Formula; Space group; System; Theory; Remark; Result
CoAl6Ge2; P31m; neutral Ge vacancy, 27-atom cell; HSE06; -; density of states within about 0.4 eV of the Fermi level 0.257 states/eV per atom
rhombohedral intermetallic Ba₂Pd₃In; R-3m, rhombohedral; -; PBEsol; -; density of states within about 0.4 eV of the Fermi level 0.572 states/eV per atom
intermetallic Pd₄Au₅; -; (100) surface slab, about 8 Å thick ({110} on the underlying cubic axes), with Ag for the outermost Au; HSE06; -; density of states within about 0.2 eV of the Fermi level 0.377 states/eV per atom
Sr2Au3Bi; Fmmm; neutral Au interstitial, 36-atom cell, from the pure elements; SevenNet-0 (machine-learned potential); -; formation energy 0.58 eV
tetragonal intermetallic Mo₂CoNi (1 0 0) surface; I4/mmm, tetragonal; 5.5 Å film; SCAN+rVV10; doubtful; "density of states within about 0.2 eV of the Fermi level 0.768 states/eV per atom; spin polarisation near the Fermi level 1.25 %; largest spin moment on one atom 1.644 μB"
monoclinic Al₆In₃B₂C; C2/m, monoclinic; -; HSE06; doubtful: the cell and its end members may not have kept one structure; energy of mixing from InAl2C and InAl2B in the R-3m structure 18.03 meV/atom
monoclinic Ga₄InAs₄Sb (0 1 0) surface; Cm, monoclinic; 4.1 Å film; HSE06; -; computed smallest direct gap 2.227 eV
cubic SrRhAs (strontium rhodium arsenide); P2₁3, cubic; (0 0 1)-oriented surface, 9.7 Å film; LDA; -; work function 3.65 eV
TaAl; I41/amd; (100) surface, 9.8 Å film; r2SCAN; -; "mean distance to the nearest neighbour 2.757 Å; distance between the film's outermost nuclei 7.896 Å; shortest distance between two atoms 2.716 Å"
trigonal WMo₂SnS₈ (tungsten molybdenum tin sulfide); P3m1, trigonal; S_Mo⁰ center (site 1 of 2), 36-atom cell; rVV10; -; density of states within about 0.4 eV of the Fermi level 0.161 states/eV per atom
W2IrRh; P4/mmm; -; PBEsol; -; formation energy -0.24 eV/atom
hexagonal LaNiSb (lanthanum nickel antimonide); P6₃/mmc, hexagonal; -; HSE06; -; density of states within about 0.4 eV of the Fermi level 0.349 states/eV per atom
ZrMo2Se4Te2; Cm; sheet, 2 layers; HSEsol; -; density of states within about 0.2 eV of the Fermi level 0.255 states/eV per atom
orthorhombic intermetallic W₂MoCo₃ (1 1 0) surface; Pmm2, orthorhombic; 6.4 Å film; LDA; -; work function 5.15 eV
tetragonal intermetallic NbFeNiGa; I-4m2, tetragonal; V_Ni⁰ center, 32-atom cell, from the pure elements; r²SCAN+rVV10; doubtful: it includes the strain energy of another functional's geometry; formation energy 1.22 eV
ilmenite-type zinc metagermanate (10-11) surface; -; 8.2 Å film; r²SCAN+D3(BJ); -; surface energy 1.78 J/m2
orthorhombic intermetallic CaAuZn₃ (1 1 0) surface; Cmcm, orthorhombic; 20.5 Å film; PBEsol; -; work function 3.81 eV
monoclinic intermetallic FePd₆Zn₅ (1 0 0) surface; C2/m, monoclinic; 13.0 Å film; r²SCAN+rVV10; -; work function 4.81 eV
trigonal ScY₃C₂Se₂ (11-20) surface; P3m1, trigonal; 7.3 Å film; HSE06; -; surface energy 1.27 J/m2
orthorhombic intermetallic BaAu₃In₃; Pmmn, orthorhombic; -; r²SCAN+D3(BJ)-ATM; -; formation energy -0.58 eV/atom
monoclinic intermetallic Ta₂NiRh₃; C2, monoclinic; -; RPA@r²SCAN; doubtful: it includes the strain energy of another functional's geometry; energy of mixing from TaRh2 and TaNi2 in the Immm structure -18.54 meV/atom
Mg2Y3Au2AgIn; Amm2; -; r²SCAN+D3(BJ)-ATM+SOC; doubtful: it includes the strain energy of another functional's geometry; formation energy -0.70 eV/atom
Cu2Sb2S5; C2/m; sheet, 1 layer; r²SCAN+D3(BJ)-ATM+SOC; -; work function 5.96 eV
Fe2Pt4Ni3; C2/m; (100) surface, 7.8 Å film; EAM (force field); -; surface energy 2.62 J/m2
alpha-tin monoxide; -; two-dimensional (2D) nanosheet, 3 layers; r²SCAN+D3(BJ); -; "mean distance to the nearest neighbour 2.222 Å; height between the outermost atoms 12.00 Å; mean spacing of the layers 4.833 Å"
Zn2SnSiAs4; I-42m; (100) surface, 5.7 Å film; PBEsol; -; electron affinity 4.86 eV
tetragonal intermetallic Ti₃VMn₄; P4/mmm, tetragonal; Mn_V⁰ center, 32-atom cell, from the pure elements; r2SCAN; -; formation energy 1.03 eV
Cr3Si-type SnMo₃; -; -; PET-OMat-S (machine-learned potential); -; volume 16.6 Å³/atom
hexagonal Ca₂AgAuAs₂ (calcium silver gold arsenide); P-6m2, hexagonal; (11-20)-oriented surface, 4.4 Å film; PBEsol; -; computed band gap 0.45 eV
monoclinic Mg₂GeSi₂O₈; C2/m, monoclinic; -; rigid-ion Morse (force field); -; elastic Debye temperature 712.2 K
triclinic intermetallic RuPt₅Ag₄Cu₄; P1, triclinic; -; HSE06; -; "density of states within about 0.4 eV of the Fermi level 0.427 states/eV per atom; energy of mixing from Pt3Ag2Cu2 and Ru3Ag2Cu2 in the C2/m structure 9.132 meV/atom"
B2 MnNi; -; -; PBEsol+SOC; -; "density of states within about 0.4 eV of the Fermi level 0.793 states/eV per atom; largest spin moment on one atom 3.415 μB; largest orbital moment on one atom, in size 0.047 μB"